DFT results

freestanding (-111)-oriented monoclinic HfO2 (P21/c) thin film with a thickness of 6 cation layers, with 2 H2O taken up on each face, doped with 1 Si for Hf per 44 Å² cell, dopants in the second cation layer by one-shot HSE06 on r2SCAN+rVV10 orbitals and geometries (remark: the same calculation in r2SCAN+rVV10 missed its lab check) -> Si segregation energy relative to the slab centre (negative if favourable) -0.375 eV per Si
gas-phase abstraction Ru(EtCp)2 + F → Ru(cyclo[C(CHCH3)CHCHCHCH])(EtCp) + HF by r2SCAN-D4//ωB97X-D3(BJ) (remark: the same calculation in ωB97M-V missed its lab check on activation energies) -> 298 K activation enthalpy for the doublet channel measured from the separated-reactant asymptote -171.4 kJ/mol
anatase TiO2 (I41/amd) doped with Sb on 1.56% of the Ti sites (4.6×10²⁰ cm⁻³), periodic array of neutral dopants, at the undoped r2SCAN lattice, no spin-orbit coupling by TASK on r2SCAN geometries (remark: not checked against measurements) -> energy shift of the top of the valence band on doping, with the cores of the host atoms lined up -0.028 eV, spectral weight retained by the valence band edge 99 %, Sb character at the top of the valence band 0.1 %, host-core-aligned shift of the conduction band minimum (CBM) with doping 0.034 eV, spectral weight retained by the conduction band edge 98 %, fraction of the conduction band edge state on antimony 0.0 %
Si(001)/SiO2/HfO2 stack, O atom (bonded to 3 Hf at 2.00 to 2.12 Å; 2.6 Å from the defect's centre; 4.5 Å into the amorphous HfO2 from the SiO2/HfO2 interface nearest the channel's upper face) at an O vacancy (charge +2; 3.5 Å into the amorphous HfO2 from the SiO2/HfO2 interface nearest the channel's upper face) in a stack by r2SCAN ΔSCF on HSE06 geometries (remark: atoms' shifts narrowly missed their lab check; one small model of the interface; atoms move off their sites; the defect has rebonded away from its first site; a final state kept from drawing electrons into an empty level; includes this model's interface dipole) -> O 1s core-level shift (CLS) referenced to the mean binding energy within the a-SiO2 on the channel's upper side in the absence of the defect -1.49 eV